Calculated properties

At the optB88-vdW level, a neutral Ga interstitial in InGa7P2As6 [Cmm2] (32-atom cell, from the pure elements) (remark: doubtful: it includes the strain energy of another functional's geometry) shows a formation energy of 3.42 eV.